crystal; space group; method; rigidity modulus [GPa]; E [GPa]
MgNi2O4; Cccm; r²SCAN+U; 93; 231
rhombohedral Co-Ru-Al compound Co₃RuAl₄; R3̄m, No. 166; r2SCAN; 138; 337
monoclinic thallium copper vanadium selenide (Tl₂CuVSe₄); P2/c, No. 13; r²SCAN+rVV10; 9; 25
IrO2H; R-3m; r2SCAN; 66; 182
orthorhombic ruthenium niobium oxide (Ru₃Nb₅O₁₆); Cmm2, No. 35; r2SCAN; 87; 232
Rb2GaAlF6; Fm-3m; r²SCAN+rVV10; 17; 47
orthorhombic lithium titanium nitride (Li₃Ti₈N₁₂); Cmmm, No. 65; r2SCAN; 137; 339
trigonal Si₂AsPCl₂; P3, No. 143; r2SCAN; 5; 12